{"formula": "bare copper(111)", "case": "full inhibitor layer of butyltrihydroxysilane (bound by Si(nBu)(OH)3 → SiC4H11O3* + ½ H2), 1.48 nm² cell, 5.4 molecules per nm²", "xc": "r²SCAN+rVV10", "widest opening diameter with the most weakly bound molecule removed [angstrom]": 2.2}